DFT results

ωB97M-V//r2SCAN+rVV10 with a CCSD(T) cluster correction gives the reaction N-H* + SiMe2(NMe2)2 → N-SiMe2(NMe2)* + HNMe2 (first ligand exchange) on β-Si3N4(0001), surface coverage 6.0 NH2 nm⁻² and 6.0 NH nm⁻² (1.50 nm² cell) (remark: not checked against measurements) an adsorption energy before reaction (negative if bound) of -0.65 eV, a reaction energy (from the separated reactants to the separated products) of -0.46 eV, a reaction energy (from the separated reactants to the adsorbed products, before desorption) of -0.81 eV and a desorption energy of the gaseous product of 0.35 eV.
r2SCAN+rVV10 gives the reaction SiH2Cl2(g) → SiH2Cl* + Cl* (dissociative adsorption) at the two atoms of one dimer (bare Si and bare Si) on Si(001)-(2×1):H with one Ge atom in the nearest like top-layer position not directly bonded to the reaction site, which is itself not part of the H coverage (2.36 nm² cell) (remark: not checked against measurements) an adsorption energy before reaction (negative if bound) of -0.39 eV and a reaction energy (from the separated reactants to the product) of -2.33 eV.
rev-vdW-DF2//r2SCAN+rVV10 predicts that the reaction Ga(CH3)3(g) → Ga(CH3)2* + CH3* (dissociative adsorption; Ga(CH3)2 goes to the P atom and CH3 to the Ga atom) at two bonded surface atoms (bare Ga and bare P) on bare GaP(110) (1.25 nm² cell) (remark: not checked against measurements) has an adsorption energy before reaction (negative if bound) of -0.94 eV and a reaction energy (from the separated reactants to the product) of -1.33 eV.
r2SCAN+rVV10 gives the etch step (*Si)2(*SiH)Si(OCH3) + H2O(g) → (*Si)2Si(OCH3)(OH) + *SiH2 (H2O breaking the Si-Si dimer bond) on H/Si(100)-(2×1) with H-Si-Si-H dimers (1.18 nm² cell) (remark: not checked against measurements) an adsorption energy before reaction (negative if bound) of -0.36 eV and a reaction energy (from the separated reactants to the product) of -1.06 eV.